Calculated properties

Q: What does TASK give for a near-interfacial C_i defect in the Al2O3-on-4H-SiC(0001) structure (4.0 Å past interface 2 into amorphous Al2O3 on the 4H-SiC(000-1) C face, bonds to 1 Al and 2 O when charged +2, to 5 Al when charged -4) (remark: one site in one model; shallow levels aren't counted; includes a wider rearrangement of the stack; the defect moves or rebonds away from this site; its depth differs with its charge)?
A: The lowest-formation-energy charge state with the Fermi level at the valence band edge of 4H-SiC is 2 e and the stable charge q for a Fermi energy at the 4H-SiC conduction-band edge is -4 e.

Q: What does HISS give for an O vacancy with added 2 H near the interface of SiO2 on the polar faces of 4H-SiC (depth 2.6 Å in a-SiO2 from interface 1, on Si-face 4H-SiC (0001)) (remark: one site in one model; shallow levels aren't counted; includes a wider rearrangement of the stack; its rebonding leaves an atom further out short of a bond)?
A: The lowest-formation-energy charge state with the Fermi level at the valence band edge of 4H-SiC is 2 e and the stable charge q for a Fermi energy at the 4H-SiC conduction-band edge is 0.00 e.